Simulation summary

Calculations on a metal with a share of the trapped electrons at an O vacancy (charge 0) in non-crystalline InGaZnO4 formed by cooling at 270 kelvin per picosecond with HSE06 on r2SCAN geometries (remark: such values missed their lab check, which had only other elements; a learned potential made the glass; some sites aren't minima in HSE06; some sites include a lasting rearrangement of the glass) yield a size of the quadrupole coupling C_Q of ¹¹⁵In (mean over the 7 sites where it's bonded to 5 O) of 246 MHz.